First-principles data

With transition-state theory on rev-vdW-DF2//r²SCAN+rVV10, we obtain for the reaction [C2H3O2]* + Ta(NMe2)5 → NMe2* + [C2H3O2]Ta(NMe2)4* (Ta(NMe2)5 = pentakis(dimethylamido)tantalum) at a full inhibitor layer of acetic acid (bound by AcOH → C2H3O2* + ½ H2; 6.7 per nm²), less one molecule per cell, on bare (111) face of copper (surface cell area 1.48 nm², p = 10 Pa) (remark: not checked against measurements; a surface atom is drawn up, over an unknown barrier; from a constrained structure, not a true saddle; the constraint may raise the top; with estimated vibrations) a log10 k_fwd (k_fwd in s⁻¹, adsorbed reactant) at 250 °C of -2.0.